Simulation summary

[SevenNet-l3i5 (machine-learned potential)] Cu2ZnGeS2Se2 [Pmn21, No. 31]: V/N = 20.8 Å3/atom
[r²SCAN] ordered HgSe0.375S0.125Te0.5 [C2, No. 5]: V/N = 32.0 Å3/atom